DFT results

crystal	functional	remark	log10 of the high-pressure-limit rate constant in s⁻¹ at 200 °C	log10 of the high-pressure-limit rate constant in s⁻¹ at 300 °C	log10 of the high-pressure-limit rate constant in s⁻¹ at 400 °C
gas-phase reaction AlH2(nPr) → AlH3 + propene	transition-state theory on r2SCAN-D4//PBE0-D3(BJ)	not checked against measurements; the saddle lies below the separated products	2.8	4.5	5.8
the gas-phase reaction As(NEt2)3 → AsH(NEt2)2 + EtN=CHMe	transition-state theory on CCSD(T)//PBE0-D3(BJ)	not checked against measurements	-20.9	-14.9	-10.6
gas-phase reaction W(OiPr)5 → WH(OiPr)4 + Me2CO	transition-state theory on r2SCAN-D4//PBE0-D3(BJ)	not checked against measurements; the saddle lies below the separated products	-4.1	-1.1	1.1
the gas-phase reaction GeMe3(OiPr) → GeMe3(OH) + propene	transition-state theory on PBE0-D3(BJ)	not checked against measurements	-14.5	-9.5	-6.0